Task: estimate the DFT-r2SCAN result for BiMgO<sub>3</sub> [R3, no. 146].
Answer: 6s-projected electron count per Bi site in the occupied bands 1.4, band center ε_6s − E<sub>VBM</sub> of occupied Bi states -9.12 eV, 6p-projected electron count per Bi site in the occupied bands 1.2, band center ε_6p − E<sub>VBM</sub> of occupied Bi states -4.51 eV, 2p-projected electron count per O site in the occupied bands 5.1 and band center ε_2p − E<sub>VBM</sub> of occupied O states -2.92 eV

Task: estimate the r²SCAN+rVV10 result for Ac<sub>4</sub>IrBr<sub>5</sub> [Immm, no. 71].
Answer: 4p-projected electron count per Br site in the occupied bands 5.3 and occupied Br 4p band center relative to the Fermi level -5.29 eV

Task: estimate the r²SCAN+rVV10 result for TlPb<sub>2</sub>YCl<sub>8</sub> [P2/m, no. 10].
Answer: 6s-projected electron count per Tl site in the occupied bands 2.0, band center ε_6s − E<sub>VBM</sub> of occupied Tl states -2.73 eV, 6p-projected electron count per Tl site in the occupied bands 0.7, 6s-projected electron count per Pb site in the occupied bands 2.0, band center ε_6s − E<sub>VBM</sub> of occupied Pb states -6.26 eV and 6p-projected electron count per Pb site in the occupied bands 1.2

Task: estimate the r²SCAN+U result for Li<sub>4</sub>Mn<sub>3</sub>Sb(PO<sub>4</sub>)<sub>4</sub> [P1, no. 1].
Answer: 3d-projected electron count per Mn site in the occupied bands 5.2, band center ε_3d − E<sub>VBM</sub> of occupied Mn states -3.03 eV, 5s-projected electron count per Sb site in the occupied bands 1.8, band center ε_5s − E<sub>VBM</sub> of occupied Sb states -7.62 eV, 5p-projected electron count per Sb site in the occupied bands 1.9 and band center ε_5p − E<sub>VBM</sub> of occupied Sb states -3.38 eV